Computed values

Formula	Space group	System	Theory	Remark	Result
FeSeS	P2₁3	-	r2SCAN	-	lattice parameter a 5.589 Å
SnCs₂Cl₃Br	I4mm	(100) surface plane, 13.7 Å film	PBEsol+D3	doubtful: it includes the strain energy of another functional's geometry	surface energy 0.2 J m⁻²
InCuRhZr	F-43m	(110) surface plane, 9.1 Å film	r2SCAN+D3(BJ)	-	N(E) within ~0.2 eV of E_F 0.641 states/eV per atom
Sn₃Au₃K	Pmmn	-	PET-OMAD-S (machine-learned potential)	-	heat of formation -0.3 eV per atom